* CHOH adsorbed on Ru(0001) precovered with 1.9 (MeCp) per nm², 1.59 nm² cell: rev-vdW-DF2 (remark: an adsorbed state may be short-lived) shortest C-Ru distance (adsorbate C, surface Ru) 2.05 angstrom, shortest O-Ru distance (adsorbate O, surface Ru) 2.24 angstrom, intramolecular C–H bond length of the adsorbed species 1.11 angstrom, intramolecular C–O bond length of the adsorbed species 1.50 angstrom, intramolecular O–H bond length of the adsorbed species 0.98 angstrom
* amorphous indium gallium oxide with an atomic In:Ga ratio of 1:2, O atom (bonded to 3 Ga; 2.86 Å from the defect) at an O vacancy holding two H (charge 0; as two H on metals; the missing O was bonded to 3 Ga; nearest metals Ga at 1.9 Å, Ga at 2.3 Å, Ga at 2.7 Å, Ga at 3.0 Å and Ga at 3.3 Å): HSE06 on r2SCAN geometries (remark: such values missed their lab check; a learned potential made the glass; includes a lasting rearrangement of the glass) electric quadrupole coupling constant C_Q of the O-17 nucleus 5.31 MHz
* α-PbO2-type polymorph of TiO2 with 1 Y-for-Ti and 1 Cl-for-O substitutions in 16 f.u., lowest arrangement found, stress-free: r2SCAN+rVV10 (remark: this method missed its lab check; the rutile cell can't hold a distortion that may lower it; the α-PbO2-type cell is partly reconstructed; these methods wrongly put other TiO2 phases below rutile; the α-PbO2-type cell's phonons weren't tested) relative energy (rutile = 0) -23.4 meV per formula unit
* reaction Al(Me-amd)(C2H5)2* → Al(C2H5)2* + Me-amd* on Al/Cu-terminated θ-CuAl2(101), Me-amd: N,N'-dimethylacetamidinate: harmonic transition-state theory on RPBE//rev-vdW-DF2 log10(k_rev/s⁻¹) at 300 °C, per site at unit coverages 10.1, log10 of the reactive sticking coefficient at 300 °C -10.7
* amorphous HfO2 with 6.7 OH per nm², surface Hf atom (bonded to 6 O, and to F of the adsorbate; 3.3 Å below the adsorbate-free surface's top heavy atom) beside intact adsorbed SF4, coverage 0.84 per nm²: r2SCAN+rVV10 (remark: one small patch, and a learned potential made the glass) minimum bond distance r_min(Hf–O) 2.00 angstrom, longest Hf–O bond length 2.28 angstrom, Hf(surface)-F(adsorbate) bond distance 2.34 angstrom
* Ir at the Cu(111)/bcc Ta(110) coincidence interface, one solute atom per 0.78 nm², matched at 14:10 surface cells, rotated by 10.2°, Ta strained by 3.1% and -2.7%: RPBE (remark: the same calculation in r2SCAN missed its lab check; an idealized interface, with no sites tried inside the Ta; the conductor would break within itself first) change in ideal work of separation per segregant atom, Rice-Wang thermodynamic model, segregant on the Ta fracture surface (negative if embrittling) -0.25 eV
* alpha-quartz GeO2 (No. 152), F incorporated on the O sublattice adjacent to F incorporated on the O sublattice (FO–FO), charge +1, spin 1/2, about C1 symmetry, nucleus: O with 3 Ge at 1.82 to 2.08 Å, 2.08 Å from the atom with the most spin: HSE06 (remark: this charge is never the stable one) ¹⁷O principal hyperfine coupling constant (smallest in magnitude) -104 MHz, intermediate-magnitude principal value of the ¹⁷O hyperfine tensor -105 MHz, oxygen-17 hyperfine interaction tensor eigenvalue farthest from zero -144 MHz, core-polarization contribution to the ¹⁷O isotropic hyperfine coupling constant 8.86 MHz
* hydroxylated (0001) surface of α-quartz SiO2 with 9.7 geminal Si-OH groups per nm², etch step (*O)2SiF(OH) + HF(g) + NH3(g) → (*O)2SiF2 + H2O(g) + NH3(g) (HF replacing OH, with NH3 as the proton's relay), 1.44 nm² cell: transition-state theory on RPBE//r2SCAN+rVV10 (remark: r2SCAN+rVV10 missed its lab check on barriers; a higher saddle may lie on the way; a proton is already shared or passed in the adsorbed state; the saddle covers only a later part of the step; the saddle may be that of another motion; this method's largest rise lies between other states) log₁₀[k(25 °C)/s⁻¹] for reaction from the adsorbed complex 3.4, log₁₀[k(250 °C)/s⁻¹] for reaction from the adsorbed complex 8.1
* dangling bond of Si3≡Si• type near the Si(001)/HfSiO4 interface, 0.6 Å into the Si from interface 1, the upper (001) face of Si against HfSiO4, total charge -1, reaction: Si-H + H in a bond of the channel → bare Si + H2: r2SCAN (remark: one path at one site in one model; the bonds that change differ from those named; only H's modes are counted; the same calculation in HSE06 missed its lab check) zero-point energy of the transition state minus that of the reactant state, with hydrogen -0.138 eV, ZPE correction to the forward barrier (D) -0.098 eV, ΔZPE of the reverse barrier with hydrogen -0.105 eV, ZPE correction to the reverse activation energy (D) -0.074 eV, ΔE_ZPE (reaction, H) -0.033 eV, change in reaction energy due to zero-point energy, deuterated -0.023 eV
* gaseous La(OH)(OiPr)2, name: hydroxodiisopropoxolanthanum: ωB97M-V without VV10//ωB97X-D3(BJ) (remark: not checked against measurements) mean static electronic polarisability 19.8 Å^3
* cubic Y2O3 (Ia-3), Al on Y's site next to Al on Y's site, charge +1, spin 1/2, on the Y site with 6 O at a mean 2.28 Å and the Y site with 6 O at a mean 2.28 Å, about C1 symmetry, nucleus: Y with 6 O at 2.24 to 2.34 Å, 3.83 Å from the atom with the most spin: HSE06 (remark: a lower, rearranged state exists; the isotropic part lacks core polarization) ⁸⁹Y principal hyperfine coupling constant (smallest in magnitude) 0.98 MHz, ⁸⁹Y HFC principal value (middle in magnitude) 1.02 MHz, yttrium-89 principal hyperfine coupling of greatest magnitude 1.08 MHz
* zinc-blende GaAs (F-43m), N on As's site next to a vacancy of Ga, charge -1, C3v symmetry, local vibrational mode: the highest of 2, 2-fold degenerate: r2SCAN (remark: the ground state's spin is unsure; the cell may be too small) KE(defect N)/KE(mode) 0.92, fraction of the mode's kinetic energy on a Ga atom 1.93 Å from the defect's N atom (largest fraction among 3 such atoms) 0.03, squared amplitude of the normalized mass-weighted eigenvector on a Ga atom 1.93 Å from the defect N, 2nd largest of 3 such values 0.03, 3rd largest fractional contribution to the mode kinetic energy among the 3 Ga neighbors 1.93 Å away from the N of the defect 0.03
* six-coordinate site of α-AlF3(01-12), reaction Al* + 3 F* + 2 CH3COOH(g) → Al vacancy + AlF(CH3COO)2(g) + 2 HF(g) at a top Al atom (originally bonded to 6 F), 1.92 nm² cell: ωB97M-V//r2SCAN+rVV10 (remark: r2SCAN+rVV10 missed its lab check on which materials etch) overall reaction energy per removed atom 5.10 eV
* C1 V1 (No. 225), O hopping between interstitial positions, at rest O takes a site of C and pushes that atom out, under 1 bar each of H2O and H2, as if the solution stayed dilute and no compound formed: r2SCAN+rVV10 + harmonic transition-state theory on rescaled r2SCAN geometries and vibrations (remark: not checked against measurements; run without spin, though r2SCAN would give the crystal moments; a lower path may have been missed) log₁₀ of the permeability Φ (atoms m⁻¹ s⁻¹) at 100 °C -65.9, log₁₀ of the permeability Φ (atoms m⁻¹ s⁻¹) at 400 °C -27.4, log₁₀ of the permeability Φ (atoms m⁻¹ s⁻¹) at 800 °C -9.4
* Li atom inserted into amorphous GeSe, charge +1, mean over cells: r2SCAN (remark: not checked against measurements; a learned potential made the glass) energy barrier to migrate 10 Å from the most stable site 0.56 eV
* 4H-SiC (P63mc), As on Si's site next to interstitial C, in its lowest form at each charge: r2SCAN (remark: the spin is unsure; the pair may not be bound; its two charges lie on unlike sites or axes; not checked against measurements) (0/+) donor level above the valence band 1.39 eV, rate of change with pressure of E_T − E_V for the (+1/0) level -9 meV/GPa, pressure coefficient of the (+1/0) transition level relative to the conduction band, as depth below the CBM 11 meV/GPa
* alpha-Ga2O3, P incorporated on the Ga sublattice (PGa), neutral: PBEsol (partly with r2SCAN force constants) + T-matrix (remark: not checked against measurements) ν_res, lowest resonant scattering frequency of phonons, sharp or broad, from phase shifts 3.9 THz
* bare hexagonal La2O3(0001), B atom (in B2H6; bonded to 3 H, and to O of the surface) of reacted B2H6 (rearranged), coverage 0.83 per nm²: r2SCAN on r2SCAN+rVV10 geometries (remark: other products may be lower; a little less sure, as it converged slowly) Bader charge on core-ionised B, counting the hole's positive charge 0.60 e, extra electrons in the adsorbate's Bader volumes with the core hole relative to the ground state (overestimate of charge transfer) 0.49
* bulk ZnCl2 (Pna21), etch reaction ZnCl2(s) + SMe2(g) → ZnCl2(SMe2)(g): ωB97M-V//r2SCAN+rVV10 (remark: only r2SCAN+rVV10 has a lab check's verdict) overall reaction energy per removed atom 0.79 eV
* freestanding anatase (I41/amd) TiO2 (101) slab with 6 cation layers, 2×1 cell, bare, doped with 1 Zr for Ti per 39 Å² cell, dopants in the second cation layer: r2SCAN+rVV10 (remark: not checked against measurements; the k-mesh can miss a band edge) IP (surface near the dopants) 7.77 eV, ionization energy at the surface far from the dopants 7.69 eV, E_vac − E_CBM at the surface near the dopants 5.13 eV, electron affinity (EA) at the face farther from the dopants 5.05 eV, computed band gap (counting any surface states) 2.64 eV
* amorphous indium gallium oxide with an atomic In:Ga ratio of 3:1, Ga atom (bonded to 5 O at 1.85 to 2.04 Å), defect-free, quenched sample 5: HSE06 on r2SCAN geometries (remark: such values missed their lab check; a learned potential made the glass) ⁷¹Ga C_Q -15.4 MHz
* excess oxygen atom in a-Zr41Si11N48, in one cell, at the most stable site, with nearby atoms Zr 2.13, Zr 2.16, Zr 2.18, Zr 2.24 Å away, without zero-point energy: r2SCAN (remark: not checked against measurements; a most stable site has a host atom moved to another place, and a lower one may have been missed; a learned potential made the glass) solution energy E_sol at the lowest-energy site (per atom, referenced to triplet O2 gas) -4.93 eV
* amorphous phase of In-Ga-Zn-O with 5:1:6 cation stoichiometry, O atom (bonded to 2 In, 1 Ga and 1 Zn; 3.09 Å from the defect) at an O vacancy (charge +2; the missing O was bonded to 3 In and 1 Ga; nearest metals In at 2.4 Å, In at 2.5 Å, Ga at 2.6 Å, In at 2.8 Å and Zn at 3.4 Å): r2SCAN (remark: such values missed their lab check; a learned potential made the glass; the sign means little, as η is near 1) electric quadrupole coupling constant C_Q of the O-17 nucleus 3.37 MHz, quadrupolar asymmetry parameter η_Q 0.95
* Al1 P1 (No. 216), in tension along [100], other stresses relaxed: r2SCAN volumetric strain at a tensile strain of 30% 17.2 %
* bixbyite In2O3 (Ia-3), Se on O's site, net spin 1 μB at charge +5 and 0 μB at charge +4: DD-r2SCAN (remark: it has rearranged away from the named sites; one charge is never the lowest (negative U); an unsure charge correction; the host also self-traps holes; such barriers missed their lab check, and real ones can be far lower) height of the crossing point above the initial-state minimum in the configuration coordinate diagram, hole capture at q = +4 0.05 eV, Marcus barrier height for hole trapping at the defect with charge +4 0.05 eV
* threefold-coordinated Ge with two Si and one Ge neighbours and an unpaired dangling bond, near SiO2 on relaxed Si0.5Ge0.5(001), 0.9 Å into the Si0.5Ge0.5 from interface 1, total charge 0, reaction: Ge• + HCl → Ge-Cl + H: r2SCAN (remark: one path at one site in one model; the released atom ends up bonded, not free; an end point may not be fully relaxed; the path dips below its start; the path dips below its end; the products have a lower arrangement; not checked against measurements) ΔE = E_final − E_initial -0.35 eV
* Cu (No. 225), cleavage fracture on a (100) plane decorated with Al_Cu substitutional defects, 3.92 Al per nm² or 1 per 4 primitive cells of the plane, neutral cell, cut between atomic planes 1.79 Å apart, with Al in the crystal before cleaving: r2SCAN partial charge on aluminum from Bader analysis 1.65 e, closest Al-Cu contact 2.527 angstrom
* ZrO2:Sn (Pca2₁, Sn on 6.25% of cation sites), clamped to the polar phase's (001) plane at +2% biaxial strain, in its own lowest orientation, one quasi-random Zr30Sn2O64 cell: LDA (remark: not checked against measurements) smallest pseudocubic lattice constant 4.950 angstrom, second-longest pseudocubic lattice parameter 5.114 angstrom, longest pseudocubic axis 5.321 angstrom
* gas-phase oxidative addition Cu(hfac) + CH3OH → CuH(CH3O)(hfac), hfac: hexafluoroacetylacetonate: PBE0-D3(BJ)//ωB97X-D3(BJ) (remark: the same calculation in ωB97M-V missed its lab check on activation energies; the saddle lies below the product) ΔH‡ (298 K, singlet path, vs. separated reactants) 108.2 kJ/mol
* C1 W1 (No. 187), Re diffusing by the vacancy mechanism, on W's site, paired with a vacancy of W: RPBE on r2SCAN geometries (remark: not checked against measurements; activation energies built on it missed their lab check) energy barrier for migration parallel to [001] 4.01 eV, upper-bound activation energy for migration in three dimensions 4.48 eV, energy of the highest solute–vacancy exchange transition state above the lowest-energy solute–vacancy pair 3.38 eV
* clean Ir(111), ordered monolayer of the amine C18H39N (R-NH2 → RNH2*, R = octadecyl), 3.93 molecules per nm², 1 per cell: optB88-vdW on rev-vdW-DF2 geometries (remark: this kind of calculation missed its lab check; such changes were mostly too negative; noisy by about 0.05 eV) Φ_coated − Φ_uncoated -3.10 eV
* amorphous In-Ga-Zn oxide (In:Ga:Zn = 2:3:1), Ga atom (bonded to 5 O; 3.68 Å from the defect) at an O vacancy holding one H (charge -1; as H on metal; the missing O was bonded to 2 In, 1 Ga and 1 Zn; nearest metals In at 2.1 Å, Zn at 2.1 Å, Ga at 2.3 Å, In at 2.9 Å and Ga at 3.4 Å): r2SCAN (remark: such values missed their lab check; a learned potential made the glass; it may ionize in a larger cell; metals trap two of the electrons, and in HSE06 such forms are almost never as stable as charge +1) ⁷¹Ga C_Q -21.0 MHz, quadrupolar asymmetry parameter η_Q 0.77